DFT results

Within HSE06-D3(BJ)//r2SCAN+rVV10, the reaction Hf(NMe2)4 → HfC8H24N4(H)* (in which the surface's O-H bond parts, with what it took from the surface in brackets; Hf(NMe2)4 = tetrakis(dimethylamido)hafnium) at a full inhibitor layer of butyl(dimethylamino)dimethylsilane (bound by SiMe2(nBu)(NMe2) + H* → SiC6H15* + C2H7N; 2.5 per nm²) on amorphous HfO2 with 6.7 OH per nm² (1.19 nm² cell) (remark: not checked against measurements; one patch of a glass that a learned potential made) is found to have a transition-state energy relative to the separated reactants of 0.67 eV and an ETS − EIS, with the adsorbed state as initial state (IS) of 1.51 eV.